Calculated properties

compound  symmetry  method  result
HgCrCl2  C2/m  hybrid DFT (HSE06)  sizes of the largest moments within atomic spheres (Cr) 3.31 μB
Ca2AgRh3O8  R3m  hybrid DFT (HSE06)  sizes of the largest moments within atomic spheres (Rh) 0.50 μB; sizes of the largest moments within atomic spheres (O) 0.24 μB
Ca5AgO6  C2/m  hybrid DFT (HSE06)  sizes of the largest moments within atomic spheres (Ag) 0.41 μB; sizes of the largest moments within atomic spheres (O) 0.16 μB
Tl2PbInBr6  R3  hybrid DFT (HSE06)  sizes of the largest moments within atomic spheres (In) 0.28 μB
Cs4P3  Cmcm  hybrid DFT (HSE06)  sizes of the largest moments within atomic spheres (P) 0.13 μB
KCuPO4 (potassium copper phosphate)  Cmce  hybrid DFT (HSE06)  sizes of the largest moments within atomic spheres (Cu) 0.74 μB
Cs2MgVF6  Fm-3m  hybrid DFT (HSE06)  sizes of the largest moments within atomic spheres (V) 2.35 μB
KBa2UO5  Immm  hybrid DFT (HSE06)  sizes of the largest moments within atomic spheres (U) 0.88 μB
Li5Fe3Sn2O10  P-1  hybrid DFT (HSE06)  sizes of the largest moments within atomic spheres (Fe) 4.00 μB; sizes of the largest moments within atomic spheres (O) 0.16 μB
SrHg4F12  Im-3  hybrid DFT (HSE06)  sizes of the largest moments within atomic spheres (Hg) 0.18 μB; sizes of the largest moments within atomic spheres (F) 0.12 μB
Cr3Nb6O11  P-3m1  hybrid DFT (HSE06)  sizes of the largest moments within atomic spheres (Cr) 3.01 μB
Ti17O24N6  C2  hybrid DFT (HSE06)  sizes of the largest moments within atomic spheres (Ti) 0.48 μB
Ni2As2O7 (nickel diarsenate)  P1  hybrid DFT (HSE06)  sizes of the largest moments within atomic spheres (Ni) 1.74 μB
Bi4Ir2O11  P-1  hybrid DFT (HSE06)  sizes of the largest moments within atomic spheres (Ir) 0.69 μB; sizes of the largest moments within atomic spheres (O) 0.13 μB
Fe2AuBr8  C2/m  hybrid DFT (HSE06)  sizes of the largest moments within atomic spheres (Fe) 3.87 μB; sizes of the largest moments within atomic spheres (Au) 0.34 μB; sizes of the largest moments within atomic spheres (Br) 0.17 μB
CuCrTaO6  P42nm  hybrid DFT (HSE06)  sizes of the largest moments within atomic spheres (Cr) 1.67 μB; sizes of the largest moments within atomic spheres (Cu) 1.10 μB; sizes of the largest moments within atomic spheres (O) 0.20 μB